Computed values

Within RPBE-D3//r2SCAN+rVV10, EtOH adsorbed on bare Si(111), with adatoms and rest atoms (2×2) (non-dissociative adsorption, θ = 0.65 nm⁻²) (remark: the same calculation in r2SCAN+rVV10 missed its lab check) is found to have an adsorption energy, defined as E(adsorbate/surface) − E(surface) − E(free adsorbate) of -0.40 eV. the aqueous cleavage of the Si-P bond of SiH2(OH)-PH2 (a cluster model of phosphorus-doped silicon) by F⁻ with NH4⁺ (associative mechanism, 3 additional explicit waters, preformed etchant complex at 1 mol/L) was studied in PBE0-D3(BJ)/SMD//B3LYP-D4 (remark: this method missed its lab check; in ωB97M-V/SMD it lies below a neighboring minimum, so is no barrier from that side), where its ΔG(separated reactants → H-transfer TS3) at 25 °C equals 24.4 kJ mol⁻¹. cadmium selenide (CdSe) [F-43m] (sheared along [1-10] on (111), cell otherwise free to relax) was studied in PBEsol, where its shear stress (true) at 21% applied shear strain equals 1.82 GPa, its shear stress (true) at 24.5% applied shear strain equals 1.97 GPa, its shear stress (true) at 28% applied shear strain equals 2.08 GPa, its shear stress (true) at 31.5% applied shear strain equals 2.15 GPa, its shear stress (true) at 35% applied shear strain equals 2.13 GPa and its shear stress (true) at 38.5% applied shear strain equals 1.97 GPa. Within r2SCAN ΔSCF on r2SCAN+rVV10 geometries, a surface Co atom (bonded to H and 9 Co; level with the adsorbate-free surface's top heavy atom; one of 4 alike) beside the adsorbed product of the step SiH3* → SiH2* + H* (earlier: SiH4 dissociates at its bond to H) on clean (0001) surface of cobalt (1.19 nm⁻² coverage) (remark: its lab check passed, but had no case like this; the product may have lower forms; about the mean of a spin-split line) is found to have a Co 2p3/2 binding energy shift relative to the substrate peak of -0.03 eV, an initial-state contribution to the substrate-referenced cobalt 2p3/2 binding-energy shift of -0.04 eV and a final-state relaxation term in BE(Co 2p3/2) − BE(substrate Co 2p3/2) of 0.01 eV. Within r2SCAN, S segregated to the coincidence interface between Ru(0001) and N-terminated TaN(0001) in the WC structure (area per solute 1.01 nm², supercell with 16:13 surface cells, rotation angle 13.9°, in-plane strains in TaN of 2.2% and 2.2%) (remark: not checked against measurements; an idealized interface, with no sites tried inside the TaN) is found to have a lowest segregation energy, referenced to a substitutional site in bulk Ru (negative values favour segregation) of -1.98 eV. Within ωB97M-V//ωB97X-D3(BJ), the gas-phase dissociation SiF3(SMe)⁺ → SiF3 + SMe⁺ (rearranged) (remark: not checked against measurements) is found to have a reaction energy for dissociation at 0 K of 2.15 eV. Within RPBE//rev-vdW-DF2, SiHI2 on EtCp-covered Co/Si-terminated CoSi(100) (1.9 EtCp per nm²) (slab area 1.56 × 10⁻¹⁴ cm² per cell) (remark: the same calculation in rev-vdW-DF2 missed its lab check on clean surfaces; the clean surface's cell may differ in width) is found to have an E_ads − E_ads(clean surface), positive if weaker of 0.47 eV. Si DB with Si_2O backbonding near the Al2O3/Si(001) interface (0.6 Å into the Si from interface 2, the lower (001) face of Si against Al2O3, total charge 0, reaction: Si-H + HF → Si-F + H2) was studied in RPBE (remark: one path at one site in one model; r2SCAN's zero-point terms may not suit the hybrids; not checked against measurements), where its TS energy vs. isolated neutral passivated site + HF(g) equals 1.09 eV. Within r2SCAN on HSE06 geometries, Y on Al's site next to Y on Al's site in α-Al2O3 [R-3c] (charge +2, spin 1, about C1 symmetry, nucleus: Y with 8 O at 2.07 to 2.99 Å, part of the defect, 4.27 Å from the atom with the most spin) is found to have a spin density integrated over the atom's Voronoi cell of 0.017 electrons. the gas-phase oxidative addition Rh(hfac)(CO)2 + CH3CH2I → Rh(C2H5)(hfac)I(CO)2 (hfac: hexafluoroacetylacetonate) was studied in r2SCAN-D4//ωB97X-D3(BJ) (remark: the same calculation in ωB97M-V missed its lab check on activation energies; backside and radical paths weren't searched), where its activation enthalpy at 298 K relative to the separated reactants on the singlet surface equals 110.3 kJ mol⁻¹. An oxygen divacancy in zircon-type ZrSiO4 (charge -1, spin 1/2, about C2 symmetry, nucleus: Zr with 6 O at 2.23 to 2.32 Å, with the most spin) was studied in DD-PBE0 on HSE06 geometries (remark: not checked against measurements; this charge is never the stable one), where its ⁹¹Zr nuclear quadrupole coupling constant (NQCC) equals -21.6 MHz. Within rev-vdW-DF2, an ordered monolayer of the amine C18H39N (R-NH2 → RNH2*, R = octadecyl) on (111) face of bare iridium (molecules packed at 5.24 per nm², 1 to a cell) (remark: this kind of calculation missed its lab check) is found to have a height of the monolayer's topmost atom above that of the uncoated surface, excluding hydrogen atoms of 24.9 Å.